Sc₈N₅ [R3̄m], spin-orbit: if heavy
functional: r2SCAN with the coupling to phonons
Sommerfeld constant from r2SCAN with any spin-orbit coupling correction included: 20.32 mJ/(mol K²)

Ta₄Ir₅ [Immm]
functional: Eliashberg theory (on r2SCAN's linear response, with PBEsol's spin-orbit correction)
Sommerfeld constant from r2SCAN with any spin-orbit coupling correction included: 11.87 mJ/(mol K²)
r2SCAN superconducting critical temperature from the anisotropic Eliashberg equations with any spin–orbit coupling (SOC) correction applied: 0.5 K
electron-phonon coupling constant: 0.37
Tc (iso. Eliashberg, r2SCAN, incl. any SOC correction): 0.0 K
electron–phonon coupling constant times mean square phonon energy (r2SCAN, including any spin–orbit correction): 95 meV²
ωln: 13.5 meV

Ta₄AlC₂ [Cmcm]
functional: Eliashberg theory (on r2SCAN's linear response, with PBEsol's spin-orbit correction)
Sommerfeld constant from r2SCAN with any spin-orbit coupling correction included: 7.37 mJ/(mol K²)
r2SCAN superconducting critical temperature from the anisotropic Eliashberg equations with any spin–orbit coupling (SOC) correction applied: 0.4 K
electron-phonon coupling constant: 0.40
isotropic Eliashberg Tc: 0.3 K
intrinsic London penetration depth from r²SCAN, with any correction for spin-orbit coupling: 75 nm
clean-limit coherence length (r2SCAN, with any SOC correction): 1145 nm

TaSe [R3̄m]
functional: Eliashberg theory (on r2SCAN's linear response, with PBEsol's spin-orbit correction)
Sommerfeld constant from r2SCAN with any spin-orbit coupling correction included: 1.92 mJ/(mol K²)
r2SCAN superconducting critical temperature from the anisotropic Eliashberg equations with any spin–orbit coupling (SOC) correction applied: 0.1 K
electron-phonon coupling constant: 0.40
Tc (iso. Eliashberg, r2SCAN, incl. any SOC correction): 0.1 K
intrinsic London penetration depth from r²SCAN, with any correction for spin-orbit coupling: 146 nm
clean-limit coherence length (r2SCAN, with any SOC correction): 2483 nm

Hf₂RhAu₃ [P4mm]
functional: Eliashberg theory (on r2SCAN's linear response, with PBEsol's spin-orbit correction)
Sommerfeld constant from r2SCAN with any spin-orbit coupling correction included: 9.37 mJ/(mol K²)
r2SCAN superconducting critical temperature from the anisotropic Eliashberg equations with any spin–orbit coupling (SOC) correction applied: 1.4 K
electron-phonon coupling constant: 0.563
Tc (iso. Eliashberg, r2SCAN, incl. any SOC correction): 0.9 K
intrinsic London penetration depth from r²SCAN, with any correction for spin-orbit coupling: 74 nm
clean-limit coherence length (r2SCAN, with any SOC correction): 418 nm

CaIr₂Ga₂ [P4/nmm]
functional: Eliashberg theory (on r2SCAN's linear response, with PBEsol's spin-orbit correction)
Sommerfeld constant from r2SCAN with any spin-orbit coupling correction included: 4.01 mJ/(mol K²)
r2SCAN superconducting critical temperature from the anisotropic Eliashberg equations with any spin–orbit coupling (SOC) correction applied: 0.0 K
electron-phonon coupling constant: 0.212
Tc (iso. Eliashberg, r2SCAN, incl. any SOC correction): 0.0 K
electron–phonon coupling constant times mean square phonon energy (r2SCAN, including any spin–orbit correction): 51 meV²
ωln: 10.3 meV

Ni₂B [I4/mcm]
functional: r2SCAN with the coupling to phonons
Sommerfeld constant from r2SCAN with any spin-orbit coupling correction included: 4.86 mJ/(mol K²)

Sc₆Pt₅Ag [Immm]
functional: Eliashberg theory (on r2SCAN's linear response, with PBEsol's spin-orbit correction)
Sommerfeld constant from r2SCAN with any spin-orbit coupling correction included: 30.34 mJ/(mol K²)
r2SCAN superconducting critical temperature from the anisotropic Eliashberg equations with any spin–orbit coupling (SOC) correction applied: 2.7 K
electron-phonon coupling constant: 0.80
isotropic Eliashberg Tc: 2.4 K
relative spread of the superconducting gap over the Fermi surface (r2SCAN, with any SOC correction): 49 %
λL (clean limit): 54 nm

BaCa₆Mg₆ [Immm]
functional: r2SCAN with the coupling to phonons
Sommerfeld constant from r2SCAN with any spin-orbit coupling correction included: 39.50 mJ/(mol K²)

Hf2AsTe2 [R-3m]
functional: Eliashberg theory (on r2SCAN's linear response, with PBEsol's spin-orbit correction)
Sommerfeld constant from r2SCAN with any spin-orbit coupling correction included: 4.79 mJ/(mol K²)
r2SCAN superconducting critical temperature from the anisotropic Eliashberg equations with any spin–orbit coupling (SOC) correction applied: 0.2 K
electron-phonon coupling constant: 0.39
Tc (iso. Eliashberg, r2SCAN, incl. any SOC correction): 0.2 K
intrinsic London penetration depth from r²SCAN, with any correction for spin-orbit coupling: 66 nm
clean-limit coherence length (r2SCAN, with any SOC correction): 3462 nm

Ba8AuN4 [R-3m]
functional: Eliashberg theory (on r2SCAN's linear response, with PBEsol's spin-orbit correction)
Sommerfeld constant from r2SCAN with any spin-orbit coupling correction included: 10.03 mJ/(mol K²)
r2SCAN superconducting critical temperature from the anisotropic Eliashberg equations with any spin–orbit coupling (SOC) correction applied: 0.0 K
electron-phonon coupling constant: 0.16
isotropic Eliashberg Tc: 0.0 K
electron–phonon coupling constant times mean square phonon energy (r2SCAN, including any spin–orbit correction): 62 meV²
logarithmic moment ω_log of the Eliashberg spectral function at the r2SCAN level, after any spin-orbit correction: 10.5 meV

Zr₂TiN [Immm]
functional: r2SCAN with the coupling to phonons
Sommerfeld constant from r2SCAN with any spin-orbit coupling correction included: 7.53 mJ/(mol K²)

ScHfN₂ [R3̄m]
functional: Eliashberg theory (on r2SCAN's linear response, with PBEsol's spin-orbit correction)
Sommerfeld constant from r2SCAN with any spin-orbit coupling correction included: 2.95 mJ/(mol K²)
r2SCAN superconducting critical temperature from the anisotropic Eliashberg equations with any spin–orbit coupling (SOC) correction applied: 1.5 K
electron-phonon coupling constant: 0.442
Tc (iso. Eliashberg, r2SCAN, incl. any SOC correction): 1.3 K
intrinsic London penetration depth from r²SCAN, with any correction for spin-orbit coupling: 35 nm
clean-limit coherence length (r2SCAN, with any SOC correction): 689 nm

Na2Mg5In3 [I4/mmm]
functional: r2SCAN with the coupling to phonons
Sommerfeld constant from r2SCAN with any spin-orbit coupling correction included: 8.59 mJ/(mol K²)

In₄As₃S [I4̄2m]
functional: r2SCAN with the coupling to phonons
Sommerfeld constant from r2SCAN with any spin-orbit coupling correction included: 7.01 mJ/(mol K²)

Li₅Ba₃Cd₂ [P4/mbm]
functional: r2SCAN with the coupling to phonons
Sommerfeld constant from r2SCAN with any spin-orbit coupling correction included: 31.33 mJ/(mol K²)

Ni2PdSi4 [C2/m], spin-orbit: if heavy
functional: r2SCAN with the coupling to phonons
Sommerfeld constant from r2SCAN with any spin-orbit coupling correction included: 5.87 mJ/(mol K²)

GaTi₃N₂ [P6₃/mmc]
functional: r2SCAN with the coupling to phonons
Sommerfeld constant from r2SCAN with any spin-orbit coupling correction included: 12.27 mJ/(mol K²)

La5SbTe4 [I4/mmm]
functional: Eliashberg theory (on r2SCAN's linear response, with PBEsol's spin-orbit correction)
Sommerfeld constant from r2SCAN with any spin-orbit coupling correction included: 18.94 mJ/(mol K²)
r2SCAN superconducting critical temperature from the anisotropic Eliashberg equations with any spin–orbit coupling (SOC) correction applied: 0.0 K
electron-phonon coupling constant: 0.36
isotropic Eliashberg Tc: 0.0 K
electron–phonon coupling constant times mean square phonon energy (r2SCAN, including any spin–orbit correction): 43 meV²
logarithmic moment ω_log of the Eliashberg spectral function at the r2SCAN level, after any spin-orbit correction: 9.6 meV

Nb₂S [C2/m]
functional: r2SCAN with the coupling to phonons
Sommerfeld constant from r2SCAN with any spin-orbit coupling correction included: 6.35 mJ/(mol K²)

Sc₄GeS₃ [I4/mmm]
functional: r2SCAN with the coupling to phonons
Sommerfeld constant from r2SCAN with any spin-orbit coupling correction included: 9.08 mJ/(mol K²)

Zr₂O [P312]
functional: r2SCAN with the coupling to phonons
Sommerfeld constant from r2SCAN with any spin-orbit coupling correction included: 5.50 mJ/(mol K²)

Zr₂Ta₂C₃ [C2/m]
functional: Eliashberg theory (on r2SCAN's linear response, with PBEsol's spin-orbit correction)
Sommerfeld constant from r2SCAN with any spin-orbit coupling correction included: 6.48 mJ/(mol K²)
r2SCAN superconducting critical temperature from the anisotropic Eliashberg equations with any spin–orbit coupling (SOC) correction applied: 0.0 K
electron-phonon coupling constant: 0.34
isotropic Eliashberg Tc: 0.0 K
electron–phonon coupling constant times mean square phonon energy (r2SCAN, including any spin–orbit correction): 708 meV²
logarithmic moment ω_log of the Eliashberg spectral function at the r2SCAN level, after any spin-orbit correction: 30.5 meV

CuAl₅ [Cmcm], spin-orbit: if heavy
functional: r2SCAN with the coupling to phonons
Sommerfeld constant from r2SCAN with any spin-orbit coupling correction included: 5.53 mJ/(mol K²)

BaIn₂Ge₂ [P3̄m1]
functional: r2SCAN with the coupling to phonons
Sommerfeld constant from r2SCAN with any spin-orbit coupling correction included: 1.09 mJ/(mol K²)

In₄As₃Se [I4̄2m]
functional: r2SCAN with the coupling to phonons
Sommerfeld constant from r2SCAN with any spin-orbit coupling correction included: 6.44 mJ/(mol K²)

Sc₄BiS₂ [Cmcm]
functional: Eliashberg theory (on r2SCAN's linear response, with PBEsol's spin-orbit correction)
Sommerfeld constant from r2SCAN with any spin-orbit coupling correction included: 7.74 mJ/(mol K²)
r2SCAN superconducting critical temperature from the anisotropic Eliashberg equations with any spin–orbit coupling (SOC) correction applied: 0.0 K
electron-phonon coupling constant: 0.28
isotropic Eliashberg Tc: 0.0 K
electron–phonon coupling constant times mean square phonon energy (r2SCAN, including any spin–orbit correction): 127 meV²
logarithmic moment ω_log of the Eliashberg spectral function at the r2SCAN level, after any spin-orbit correction: 15.8 meV

Hf₂ZrN₂ [R3̄m]
functional: Eliashberg theory (on r2SCAN's linear response, with PBEsol's spin-orbit correction)
Sommerfeld constant from r2SCAN with any spin-orbit coupling correction included: 4.06 mJ/(mol K²)
r2SCAN superconducting critical temperature from the anisotropic Eliashberg equations with any spin–orbit coupling (SOC) correction applied: 0.1 K
electron-phonon coupling constant: 0.34
isotropic Eliashberg Tc: 0.1 K
intrinsic London penetration depth from r²SCAN, with any correction for spin-orbit coupling: 69 nm
clean-limit coherence length (r2SCAN, with any SOC correction): 4567 nm

SrLaGa₃ [Cmcm]
functional: r2SCAN with the coupling to phonons
Sommerfeld constant from r2SCAN with any spin-orbit coupling correction included: 9.41 mJ/(mol K²)

Ba₃Ag₄Au₄ [Immm]
functional: Eliashberg theory (on r2SCAN's linear response, with PBEsol's spin-orbit correction)
Sommerfeld constant from r2SCAN with any spin-orbit coupling correction included: 10.25 mJ/(mol K²)
r2SCAN superconducting critical temperature from the anisotropic Eliashberg equations with any spin–orbit coupling (SOC) correction applied: 0.0 K
electron-phonon coupling constant: 0.28
isotropic Eliashberg Tc: 0.0 K
electron–phonon coupling constant times mean square phonon energy (r2SCAN, including any spin–orbit correction): 20 meV²
logarithmic moment ω_log of the Eliashberg spectral function at the r2SCAN level, after any spin-orbit correction: 6.6 meV

ScTi₄N₅ [Immm]
functional: r2SCAN with the coupling to phonons
Sommerfeld constant from r2SCAN with any spin-orbit coupling correction included: 14.64 mJ/(mol K²)

Hf₅Si₃N [P6₃/mcm]
functional: Eliashberg theory (on r2SCAN's linear response, with PBEsol's spin-orbit correction)
Sommerfeld constant from r2SCAN with any spin-orbit coupling correction included: 8.80 mJ/(mol K²)
r2SCAN superconducting critical temperature from the anisotropic Eliashberg equations with any spin–orbit coupling (SOC) correction applied: 0.1 K
electron-phonon coupling constant: 0.36
Tc (iso. Eliashberg, r2SCAN, incl. any SOC correction): 0.0 K
electron–phonon coupling constant times mean square phonon energy (r2SCAN, including any spin–orbit correction): 177 meV²
ωln: 15.1 meV